First-principles data

With LDA, we obtain for TiO2 with a rutile-type crystal structure (monodomain C2/m phase in a (111) film, in-plane lattice taken 50% of the way from unstrained to that of RhO2, ideal rutile axes a ≤ b, fixed cell at 0 K) (remark: the same calculation in r2SCAN+rVV10 missed its lab check; its symmetry isn't settled; undoped rutile TiO2 comes out much too soft) a static relative permittivity ε_r (lowest principal value) of 109, an intermediate principal static relative permittivity of 318 and a highest principal value of the static permittivity tensor of 377. Calculations on TiO2 with a rutile-type crystal structure ((101) film at -2% biaxial strain, space group P21/c, the ideal rutile cell's axes, single domain at 0 K and fixed strain) with PBEsol (remark: the same calculation in r2SCAN+rVV10 missed its lab check; functionals disagree over twofold along one direction; undoped rutile TiO2 comes out much too soft) yield a static relative permittivity ε_r (lowest principal value) of 190, an intermediate principal static relative permittivity of 218 and a highest principal value of the static permittivity tensor of 570.